DFT results

- hafnium disulfide (P6_3/mmc), scheme: MBD-FI, parts: layers: HSE06+TS (on r2SCAN+rVV10's structures, with its gain from restacking) HSE06+TS exfoliation energy 27.7 meV Å⁻²